Calculated properties

[PBEsol] Cu4Mg2Ca (101) in #140, 11.1 Å slab: work function = 3.72 eV